Computed values

Calculations on NaRuF6 (R-3) with AM05 yield a cell volume per atom of 15.3 A^3/atom.
Calculations on Ba4CoCuO6 (C2/m) with r2SCAN yield a magnetic moment per atom of 0.17 Bohr magnetons per atom.